DFT results

Pb2CuTeO6 (Fm-3m)
functional: DFT-PBE
volume: 13.6 Å3/atom

Ba3HfTi2O9 (Cmmm), +2% uniaxial strain along [100], other dimensions held
functional: DFT-PBE
energy difference ΔE with respect to the unstrained lattice: 4.651 meV per atom
uniaxial stress σ (positive in tension): 5.658 GPa

CuO, sheet
functional: MS2
density of states within about 0.2 eV of the Fermi energy: 0.407 states/eV per atom

GaYMgO4 (I4mm, tetragonal)
functional: MACE-MPA-0+D3(BJ) (machine-learned potential)
lowest zone-center optical phonon frequency (negative if imaginary): -193.7 cm^-1

ordered ZnS0.5Se0.5 (P3m1, trigonal), (0001) in-plane biaxial strain of +2%
functional: HSE06@PBE
calculated Eg^dir: 2.531 eV

MoZrLi2O6 (R3, rhombohedral)
functional: SCAN
hole effective mass mh* harmonically averaged over directions: 2.151 m₀

Ti2InKO6 (I-42m, tetragonal), 4 GPa
functional: PW91
hole effective mass mh* harmonically averaged over directions: 1.299 m₀

GeSb2S4 (R-3m)
functional: DFT (LDA)
volume: 21.0 Å3/atom